Computed values

Crystal  Case  Theory  Remark  Result
amorphous SiO2 with 4.1 OH per nm²  reaction [C2H3O2]* + Ru(acac)2(CO)2 → [C2H3O2]Ru(acac)2(CO)* + CO (Ru(acac)2(CO)2 = bis(acetylacetonato)dicarbonylruthenium) at a full inhibitor layer of acetic acid (bound by AcOH + OH* → C2H3O2* + H2O; 3.4 per nm²), 1.45 nm² cell  rev-vdW-DF2//r2SCAN+rVV10  not checked against measurements; an unconfirmed saddle; crowded by its periodic images; one patch of a glass that a learned potential made; the slab has a lower form  activation barrier (from the adsorbed state) 2.33 eV
F/Si(100)-(2×1) with F-Si-Si-F dimers  etch step (*Si)2(*SiF)Si• + CH2F2(g) → (*Si)2(*SiF)SiF + CH2F(g) (the dangling bond taking F from CH2F2), in-plane cell area of 1.18 nm²  r2SCAN+rVV10  this method missed its lab check on barriers; semilocal DFT tends to lower or remove radicals' barriers  activation barrier (from the adsorbed state) 0.87 eV; transition-state energy (relative to the separated reactants) 0.42 eV; reverse barrier (from the adsorbed products) 1.38 eV; overall barrier (largest rise from any state to a later one, desorption included) 0.87 eV
Si₀.₅Ge₀.₅(100)-(2×1) with one Cl per dimer atom  etch step (*Ge)(*Si)SiCl2 → the surface without it + SiCl2(g) (SiCl2 leaving; once the site has reacted with 1 Cl2), cell area 1.22 nm²  HSE06-D3(BJ)//r2SCAN+rVV10  r2SCAN+rVV10 missed its lab check on barriers; a lower path may exist; includes the strain of a crowded layer; no saddle was found; one random arrangement of the alloy  activation barrier 2.13 eV; overall barrier (largest rise from any state to a later one, desorption included) 2.13 eV